First-principles data

formula	method	remark	hole barrier [eV]
4H-SiC/Er$_{2}$Si$_{2}$O$_{7}$ interface	r2SCAN with hybrid band edges	a learned potential made the glass; 4f levels left out	2.40
amorphous Hf0.8Ga0.2O1.9 on GaN	r2SCAN with hybrid band edges	a learned potential made the glass	0.992
Tl(10-10)/Pb$_{2}$ZrTiO$_{6}$(110) [perovskite (100)] contact	r2SCAN+rVV10 with HSE06 band edges	this method failed a lab check: a barrier's change between two metals on one substrate	2.60
Au$_{3}$Nb on top of HfSiO$_{4}$	r2SCAN with HSE06 band edges	a learned potential made the glass; doubtful	4.08
4H-SiC/Ti$_{0.4}$Hf$_{0.6}$O$_{2}$ interface	r2SCAN with hybrid band edges	a learned potential made the glass	1.97
MoPd on top of ZrO$_{2}$	r2SCAN with HSE06 band edges	a learned potential made the glass; doubtful	3.53
Ta$_{3}$In on top of HfO$_{2}$	r2SCAN with HSE06 band edges	a learned potential made the glass; doubtful	3.99
Nb$_{3}$Sc on top of Al$_{2}$O$_{3}$	r2SCAN with HSE06 band edges	a learned potential made the glass; doubtful	4.72
SbTi on top of Al$_{2}$O$_{3}$	r2SCAN with HSE06 band edges	a learned potential made the glass; doubtful	4.16
Lu3Ti on amorphous Al2O3	r2SCAN with HSE06 band edges	a learned potential made the glass; doubtful	5.00
amorphous Ga0.6Zr0.4O1.03N0.44 on GaN	r2SCAN with hybrid band edges	a learned potential made the glass	-0.0760
GaN/Al$_{0.5}$Y$_{0.5}$O$_{1.09}$N$_{0.27}$ interface	r2SCAN with hybrid band edges	a learned potential made the glass	0.170